According to r2SCAN, ordered Mn₅Sn₁.₅Ge₁.₅ [#189] has a compression modulus of 51 GPa. According to r2SCAN, ordered In₀.₅Ga₀.₅O [#166] has a compression modulus of 156 GPa. At the r2SCAN level, AgRhMg₂ [#123] shows a compression modulus of 91 GPa. According to r2SCAN, RhGa₃Hg₈Cu₄S₁₆ [#82] has a compression modulus of 70 GPa. According to r²SCAN+rVV10, Ga₃Hg₂Cu₃Te₈ [#81] has a compression modulus of 53 GPa. At the r²SCAN+D4 level, TaSe₃ [#11] shows a compression modulus of 44 GPa. At the r²SCAN+U+rVV10 level, WCoSmNaO₆ [#4] shows a compression modulus of 149 GPa. According to r²SCAN+rVV10, Sb₂TeI [#166] has a compression modulus of 23 GPa. According to r²SCAN+rVV10, NdRh3B2 [P6/mmm] has a compression modulus of 222 GPa. According to r2SCAN, ZnAg₃Ca₄ [#25] has a compression modulus of 37 GPa. According to r2SCAN, YCl [R-3m] has a compression modulus of 20 GPa. According to r2SCAN, GeF3 [Fm-3m] has a compression modulus of 70 GPa. At the r2SCAN level, langasite-type TaAl₃Ca₃Si₂O₁₄ shows a compression modulus of 114 GPa. At the r2SCAN level, ZnRuTm [#74] shows a compression modulus of 128 GPa. At the r2SCAN level, Mg2PtSi2 [C2/m] shows a compression modulus of 104 GPa. At the r²SCAN+rVV10 level, La₅Sb₄S [#166] shows a compression modulus of 61 GPa.